Calculated properties

Formula	Symmetry	System	Functional	Remark	Result
Kr	P63/mmc	-	MS2	doubtful	hole mass (harmonic mean over directions) 3.243 m_e
CaIrO3-type Fe2O3	-	-1.2% biaxial strain in the (010) plane	r2SCAN meta-GGA	-	longest distance from O to its first shell of neighbours 2.014 Å; strain normal to the (010) plane 0.666 %
AlKSe2	I4/mcm	-	optPBE-vdW	doubtful	hole mass (harmonic mean over directions) 1.245 m_e
C4HfMoSi2	P3m1	-	MACE-MPA-0 (machine-learned potential)	doubtful: it relaxed to a cell whose proportions differ from the given one's by over 8%	lowest optical phonon at the zone centre (negative if imaginary) 71.61 cm⁻¹
AlLiSe4Zn2	I-4	on the lattice of LiCd2AlSe4	r2SCAN meta-GGA	-	calculated smallest direct gap 2.032 eV
ordered WS1.5Se0.5	Cm	+1.2% biaxial strain in the (100) plane	rev-vdW-DF2	-	volume 19.0 Å³ per atom
Mg4ZnSeTe4	Cm	+1.5% biaxial strain in the (001) plane	r2SCAN meta-GGA	-	mean electron mass 0.19 electron masses
ordered Hf0.5Ti0.5F3	Fm-3m	-	r2SCAN meta-GGA	doubtful: the cell is unstable against strain in DFT	elastic constant C11 -180.3 GPa; elastic constant C12 215.2 GPa; elastic constant C44 -1.59 GPa
Bi9Cd4Sr9	Pbam	+2% biaxial strain in the (010) plane, other dimensions held	MACE-MPA-0 (machine-learned potential)	-	energy relative to the unstrained cell 5.704 meV/atom; mean in-plane stress, positive in tension 1.213 GPa
Ge4PdSc5	P4/mmm	-	r2SCAN meta-GGA	-	volume 18.6 Å³ per atom
Fe3N	P6322	spins up-down-up-down	PBEsol+SOC	-	calculated band gap 0.00 eV
Co2MoTi3	P-3m1	-	MS-PBEl	-	density of states within about 0.2 eV of the Fermi level 0.473 states/eV per atom
Co2FeGa	P4/mmm	-	DFT (PBEsol)	-	lowest optical phonon at the zone centre (negative if imaginary) 128.2 cm⁻¹
AgAuGa2Te8	P-1	-	PET-MAD-S 1.6 (machine-learned potential)	-	shear modulus (Hill average) 16.82 GPa; Young's modulus (Hill average) 43.60 GPa; Poisson's ratio (Hill average) 0.296; longitudinal speed of sound in a polycrystal 2.812 km/s; transverse speed of sound in a polycrystal 1.514 km/s; elastic Debye temperature 166.5 K
Rh2GaAs	Pmc21	-	MACE-MPA-0 (machine-learned potential)	-	volume 15.8 Å³ per atom
NaSrHgBi	F-43m	-1.5% biaxial strain in the (001) plane	HSE06 hybrid DFT	-	calculated smallest direct gap 0.602 eV; energy relative to the unstrained cell 2.976 meV/atom; mean in-plane stress, positive in tension -0.954 GPa